[MS0] Al2GeO4 (space group Ama2, no. 40), point defect Cd_Al, 1 in 12: calculated largest eigenvalue gap in the neighborhood of the Fermi level = 2.580 eV, calculated occupied-unoccupied gap = 1.241 eV